First-principles data

| Formula | Space group | Method | Remark | Bulk modulus K [GPa] |
|---|---|---|---|---|
| Sr2MnRh4Sb3 | No. 115 | MACE-MPA-0 (machine-learned potential) | not the ground state | 84 |
| FeNi2Pt4 | No. 71 | SevenNet-0 (machine-learned potential) | - | 218 |
| SnPbSi6C4Ge4 | Amm2 | MACE-MPA-0 (machine-learned potential) | doubtful: it relaxed to a cell whose proportions differ from the given one's by over 8% | 79 |
| CaRhP | No. 198 | DFT-PBEsol | - | 101 |
| Ni2Al | Pnma | DFT-HSE06 | - | 184 |
| MgMn2Rh3 | No. 123 | MACE-MPA-0 (machine-learned potential) | - | 154 |
| LiCN4H2O | No. 2 | rVV10 | - | 34 |
| CaNi2Ga2 | No. 139 | DFT-PBEsol | - | 97 |
| ordered InTe0.25Se0.375S0.375 | No. 8 | rVV10 | - | 27 |
| RhAg5Au3 | No. 44 | PET-OMat-S (machine-learned potential) | - | 113 |
| ordered Ga0.2Al0.8As0.2Sb0.8 | No. 44 | PET-OMat-S (machine-learned potential) | - | 50 |
| ScNbO4 | No. 12 | MACE-MPA-0 (machine-learned potential) | - | 138 |
| ScFeCo2Sb2 | Pmn21 | DFT-PBEsol | - | 133 |
| Ta4Nb2Mo | No. 65 | DFT-PBEsol | - | 204 |
| Sc3GeN | P4/mbm | DFT-PBEsol | - | 123 |
| Ir3Rh5Sn4 | No. 6 | DFT-PBEsol | - | 221 |
| MgYAgAu | I4/mmm | DFT-PBEsol | - | 80 |
| Ti2PdN | No. 194 | PET-MAD-S 1.6 (machine-learned potential) | - | 188 |
| Mg2ZnBN3 | No. 194 | MACE-MPA-0 (machine-learned potential) | - | 99 |
| Ti2PdZn | No. 139 | PET-MAD-S 1.6 (machine-learned potential) | - | 128 |
| YSc5S6 | No. 12 | PET-MAD-S 1.6 (machine-learned potential) | - | 100 |
| MnCoGe | No. 189 | MACE-MPA-0 (machine-learned potential) | - | 142 |
| Mg4NiO5 | C2/m | SevenNet-l3i5+D3(BJ) (machine-learned potential) | - | 168 |
| SrPbSe2 | No. 123 | PET-MAD-S 1.6 (machine-learned potential) | - | 48 |
| Mn2Fe2Ni3 | I4mm | MACE-MPA-0 (machine-learned potential) | - | 131 |
| IrPt2AgO6 | No. 146 | DFT-r2SCAN | - | 174 |
| Mn5Co2 | No. 15 | DFT-r2SCAN | - | 309 |
| Sn2Ge3Se2Te3 | R3m | DFT-PBEsol | - | 44 |
| MgHg3SeTe3 | R3m | PET-OMAD-S (machine-learned potential) | - | 41 |
| NaMg2AlSe2S2 | No. 42 | DFT-PBEsol | - | 41 |
| LaNi3Zn2 | No. 63 | MACE-MPA-0 (machine-learned potential) | - | 77 |
| ordered Li2BaAs1.5P0.5 | No. 38 | DFT-r2SCAN | - | 42 |